First-principles data

Q: What does r2SCAN give for Ca2Co2Ga3 in C2/m?
A: The n(Co 3d) per atom summed over filled states is 8.0, the band center ε_3d − EF of occupied Co states is -1.69 eV, the n(Ga 4s) per atom summed over filled states is 1.3, the band center ε_4s − EF of occupied Ga states is -6.52 eV, the n(Ga 4p) per atom summed over filled states is 2.6 and the band center ε_4p − EF of occupied Ga states is -2.82 eV.

Task: estimate the r2SCAN result for Cu5In in C2/m.
Answer: n(Cu 3d) per atom summed over filled states 9.8, band center ε_3d − EF of occupied Cu states -3.14 eV, n(In 5s) per atom summed over filled states 1.3, band center ε_5s − EF of occupied In states -6.55 eV, n(In 5p) per atom summed over filled states 2.8 and band center ε_5p − EF of occupied In states -3.94 eV